Q: What does PBEsol at r²SCAN's lattice give for a complex of substitutional oxygen on the nitrogen site and substitutional titanium on the aluminum site in w-AlN (charge state -1, C1 symmetry)?
A: The mean O–Al distance (defect O to 2 Al neighbours) is 1.836 Å.